First-principles data

A15 V3Pt (Pm-3n), at 6 GPa by revTPSS -> density of states within about 0.2 eV of the Fermi level 1.401 states/eV per atom
VCu5 (Cmmm) by DFT (r2SCAN) -> density of states within about 0.2 eV of the Fermi level 0.516 states/eV per atom, spin polarisation near the Fermi level 17.19 %, largest spin moment on one atom 2.083 μB
orthorhombic Mn$_{5}$Ru (Amm2, orthorhombic) by DFT (r2SCAN) -> density of states within about 0.2 eV of the Fermi level 1.196 states/eV per atom
tetragonal Zr$_{5}$TaGe$_{4}$ (P4/m, tetragonal), biaxially strained by -2% in the (001) plane by DFT (r2SCAN) (remark: doubtful: the k-mesh, or the interpolation on it, may be too coarse) -> density of states within about 0.2 eV of the Fermi level 0.627 states/eV per atom
hexagonal Hf$_{3}$Sc$_{3}$CoSb$_{2}$ (P-62m, hexagonal) by DFT-PBEsol -> density of states within about 0.2 eV of the Fermi level 1.285 states/eV per atom, shear modulus (Hill average) 50.48 GPa, Young's modulus (Hill average) 129.8 GPa, elastic constant C11 171.7 GPa, elastic constant C12 89.19 GPa, elastic constant C13 68.23 GPa
Na2HgSnS2Te2 (Fmm2), +0.5% uniaxial strain along [001] by DFT-PBEsol -> density of states within about 0.2 eV of the Fermi level 0.096 states/eV per atom, energy relative to the unstrained cell 0.045 meV/atom, uniaxial stress, positive in tension 0.115 GPa
hexagonal trinickel carbide (Ni$_{3}$C) (P6$_{3}$22, hexagonal), biaxially strained by +2.25% in the (10-10) plane by DFT (r2SCAN) -> density of states within about 0.2 eV of the Fermi level 0.620 states/eV per atom, energy relative to the unstrained cell 8.525 meV/atom, mean in-plane stress, positive in tension 6.315 GPa
orthorhombic Ti$_{2}$Mo$_{5}$Co (Pmmm, orthorhombic), +3% uniaxial deformation along [100], cell otherwise fixed by hybrid DFT (HSE06) -> density of states within about 0.2 eV of the Fermi level 0.560 states/eV per atom, spin polarisation near the Fermi level 20.06 %, largest spin moment on one atom 1.838 μB
orthorhombic cerium monosilicide (CeSi) (Pnma, orthorhombic), uniaxially strained by -1.6% along [010] by DFT-PBEsol -> density of states within about 0.2 eV of the Fermi level 3.084 states/eV per atom, spin polarisation near the Fermi level 42.07 %, largest spin moment on one atom 0.394 μB, energy relative to the unstrained cell 1.524 meV/atom, uniaxial stress, positive in tension -1.507 GPa
YPd₂Al₃ (P6/mmm, #191), on the lattice of UPd2Al3 by DFT (r2SCAN) -> density of states within about 0.2 eV of the Fermi level 0.399 states/eV per atom, shear modulus (Hill average) 68.44 GPa, Young's modulus (Hill average) 171.8 GPa, elastic constant C11 195.8 GPa, elastic constant C12 66.67 GPa, elastic constant C13 72.85 GPa
Ba2HfNbO6 (Fm-3m), +3% biaxial strain in the (111) plane by TASK -> density of states within about 0.2 eV of the Fermi level 0.274 states/eV per atom
hexagonal Pd$_{6}$In$_{2}$BiSb (P-6m2, hexagonal) by vdW-DF -> density of states within about 0.2 eV of the Fermi level 0.531 states/eV per atom
1T-molybdenum(IV) sulfide, pressure: 1 GPa by HSE06+D3(BJ) -> density of states within about 0.2 eV of the Fermi level 0.278 states/eV per atom, mean Fermi velocity 5.496 10⁵ m/s
orthorhombic Pd$_{3}$Al (Cmmm, orthorhombic) by hybrid DFT (HSE06) -> density of states within about 0.2 eV of the Fermi level 0.302 states/eV per atom
tetragonal W$_{5}$Ta (P4/mmm, tetragonal), biaxially strained by +1% in the (001) plane by DFT-PBEsol -> density of states within about 0.2 eV of the Fermi level 0.397 states/eV per atom, energy relative to the unstrained cell 4.967 meV/atom, mean in-plane stress, positive in tension 5.132 GPa
tetragonal TaW$_{5}$Mo$_{4}$ (P4/mmm, tetragonal) by DFT (r2SCAN) (remark: doubtful) -> density of states within about 0.2 eV of the Fermi level 0.498 states/eV per atom